Task: estimate the PET-OMat-S (machine-learned potential) result for ordered In0.5Ga0.5N (P-4m2).
Answer: atomic volume 13.8 Å³ per atom

Q: What does PET-OMat-S (machine-learned potential) give for Al3As2GaP2 (Pm) (+1% isotropic strain within the (001) plane)?
A: The atomic volume is 22.5 Å³ per atom.

Q: What does PBEsol give for CuPtNiAl3 (Amm2)?
A: The atomic volume is 13.0 Å³ per atom.

Task: estimate the vdW-DF2 result for NbO4Sn (Cmmm) (under an applied pressure of 9 GPa).
Answer: atomic volume 12.9 Å³ per atom

Q: What does r2SCAN give for O5VW (I4mm) (under an applied pressure of 2.5 GPa)?
A: The atomic volume is 16.3 Å³ per atom.

Task: estimate the MACE-MPA-0 (machine-learned potential) result for PdPtSe2Te2 (Pm) (ε_[010] = -1.2%, uniaxial).
Answer: atomic volume 23.4 Å³ per atom

Task: estimate the PET-MAD-S 1.6 (machine-learned potential) result for ordered GaP0.5Sb0.5 (P-4m2).
Answer: atomic volume 24.3 Å³ per atom

Task: estimate the LDA result for CuGaOTe (R3m) (at 2 GPa).
Answer: atomic volume 15.0 Å³ per atom